Hf2ZrSnTe6S2 in P2/m; r2SCAN+rVV10; mean Zr-site bond distance (CN = 6) 2.700 Å
V2Zr2S5Se3 in #6; rev-vdW-DF2; mean Zr-site bond distance (CN = 6) 2.590 Å
Zr2SnSSe5 in #8; r2SCAN+D3(BJ); mean Zr-site bond distance (CN = 6) 2.679 Å
Pb2Zr3O8 in #12; r²SCAN; mean Zr-site bond distance (CN = 6) 2.113 Å
VZrS2Se2 in #12; r2SCAN+rVV10; mean Zr-site bond distance (CN = 6) 2.581 Å
Zr2S2SeTe in #8; r2SCAN+rVV10; mean Zr-site bond distance (CN = 6) 2.685 Å